Computed values

GeSi<sub>2</sub> (I-4m2, No. 119), -1% biaxial strain parallel to (001) / HSE06 / calculated band gap: 1.0 eV
Hf<sub>2</sub>TiSi<sub>6</sub> (hafnium titanium silicide) (C222, No. 21) / HSE06 / calculated band gap: 0.0 eV
Cu<sub>2</sub>CdGeSe<sub>3</sub>Te (Cm, No. 8), uniaxially strained by +0.5% along [010] / r²SCANh / calculated band gap: 0.7 eV
BSi<sub>2</sub>P (I-42d, No. 122), uniaxially strained by -1.2% along [100] / HSE06 / calculated band gap: 0.9 eV
Y<sub>6</sub>TeO<sub>12</sub> (R-3, No. 148) / HSE06 / calculated band gap: 4.9 eV
ScYAl<sub>2</sub>N<sub>4</sub> (scandium yttrium aluminum nitride) (P2/m, No. 10), lattice parameters set to ScInAl<sub>2</sub>N<sub>4</sub> values / PBEsol / calculated band gap: 0.4 eV
CuBiO<sub>2</sub> (copper bismuth oxide) (C2/m, No. 12) / PBEsol / calculated band gap: 0.6 eV
ZrSiTe (P4/nmm, No. 129) / HSEsol / calculated band gap: 0.0 eV
Al5Sb3As2 (Cm), +1.5% biaxial strain in the (001) plane / BEEF-vdW / calculated band gap: 1.1 eV
Pb4CdS3Se2 (I4mm), on the lattice of Pb4MgS3Se2 / DD-r²SCANH / calculated band gap: 0.8 eV
SnGeSi8 (R3m) / HSE12 / calculated band gap: 0.7 eV
intermetallic YIrAl<sub>2</sub> (Cmcm, No. 63) / optB86b-vdW / calculated band gap: 0.0 eV